Calculated properties

Formula; Symmetry; System; Theory; Remark; Result
nickel monoaluminide; Pm-3m; chromium diffusion by exchange with a vacancy, on the Al sublattice, in a pair with one Al vacancy; r2SCAN; -; "QB(Cr, TS) from Bader charge analysis 0.82 e; magnetic moment of Cr at the transition state 3.46 μB; saddle-point relaxation volume 1.2 Å3; nearest chromium-nickel distance at the transition state 2.37 Å"
interstitial Cr solute atom in hydrogen-containing amorphous silicon nitride (SiN:H, 20% H); -; in the +3 charge state, mean over the most stable site of each cell; r2SCAN; "the glass is a bond-switching model; the guest binds to a flaw of the glass in some cells"; "Bader charge of Cr 1.59 e; net spin moment 3 μB"
niobium disilicide; P6222; chromium diffusion by exchange with a vacancy, on the Nb sublattice, in a pair with one Nb vacancy; r2SCAN; -; "Bader charge of Cr in the lowest-energy configuration 0.53 e; magnetic moment of the chromium atom in the minimum-energy configuration 0.66 μB; relaxation volume in the lowest-energy state -12.8 Å3; shortest Cr-Si distance in the lowest-energy state 2.51 Å; shortest Cr-Nb distance in the lowest-energy state 3.22 Å"
RuTi; Pm-3m; Cr migration by the vacancy mechanism, on Ti's site, paired with a vacancy of Ti; r2SCAN; -; "Bader charge of Cr in the lowest-energy configuration 0.77 e; magnetic moment of the chromium atom in the minimum-energy configuration 2.32 μB; relaxation volume in the lowest-energy state -8.4 Å3; shortest Cr-Ru distance in the lowest-energy state 2.60 Å; shortest Cr-Ti distance in the lowest-energy state 3.02 Å"
niobium nitride; P-6m2; chromium interstitial migration; r2SCAN; -; "QB(Cr, TS) from Bader charge analysis 0.55 e; magnetic moment of Cr at the transition state 0.98 μB; saddle-point relaxation volume 19.7 Å3; nearest chromium-nitrogen distance at the transition state 1.79 Å; nearest chromium-niobium distance at the transition state 1.90 Å"